Computed values

We ran PBEsol on ordered Mg0.625Cd0.375S [#111] and found that its E_form is -1.1 eV atom⁻¹.
We ran PET-OMAD-S (machine-learned potential) on Co3NiGe4 [#146] (+0.8% biaxial strain in the (0001) plane) and found that its volume is 12 Å3/atom.
When wurtzite GaSb [P63mc] is calculated with PBEsol, the volume is 29 Å3/atom.
When HfTi2GeO8 [Pm] is calculated with SevenNet-l3i5 (machine-learned potential), the volume is 18 Å3/atom.
When NiSiAs [#216] is calculated with LDA, the volume is 15 Å3/atom.
We ran PBE on Sr2IrPdO6 [#87] (on the lattice of Sr2IrNiO6) and found that its mean nearest-neighbour distance is 2.077 Å and its average distance from the Pd site to its 6 nearest neighbors is 2.075 Å.
When LaYAl2O6 [#155] is calculated with HSE06, the theoretical energy gap is 6.2 eV.
When BaSrHfTiO6 [F-43m] is calculated with PBE, the volume is 14 Å3/atom.